DFT results

pristine hexagonal La2O3(0001), etch step (*Br)3(*O)2(*OH)2La → the surface without it + LaBr3(g) (LaBr3 leaving; once the site has reacted with 3 HBr), 1.20 nm² cell; r2SCAN+rVV10 (remark: not checked against measurements; other bonds change too); reaction energy (to the separated products) 5.07 eV
(2×1)-reconstructed Si(100) carrying one I on every dimer atom, etch step (*Si)2(*SiI)SiI + F(g) → (*Si)2SiIF + *SiI• (F• breaking the Si-Si dimer bond), 1.18 nm² cell; rev-vdW-DF2//r2SCAN+rVV10 (remark: not checked against measurements; includes the strain of a crowded layer); reaction energy (from the separated reactants to the product) -3.38 eV
SiO2(101) surface (α-cristobalite) bearing 4.9 OH/nm² as single silanols, reaction O-SnMe(NMe2)2* + O3 → O-Sn(NMe2)2(OOOMe)* (oxidant's insertion; following O-H* + SnMe(NMe2)3 → O-SnMe(NMe2)2* + HNMe2; the grafted Sn is bonded to one O of the surface), 1.63 nm² cell; r2SCAN+rVV10 (remark: not checked against measurements); reaction energy (from the separated reactants to the product) -2.48 eV
CO loss from RhCl(CO)* to give RhCl* and CO* on Rh(211) with a pre-existing adlayer of 5.6 CO per nm², 1.07 nm² cell; rev-vdW-DF2 (remark: this method puts whole depositions too far uphill; an adsorbed state may be short-lived); reaction energy (each species adsorbed separately) 0.00 eV